Simulation summary

According to r2SCAN with HSE06 band edges, La substituting for Zn in ordered ZnSe0.25S0.75 in No. 215 (ordered alloy) (remark: this method missed its lab check) has a maximum stable charge state of 1 e and a lowest thermodynamically stable charge state of 0.00 e.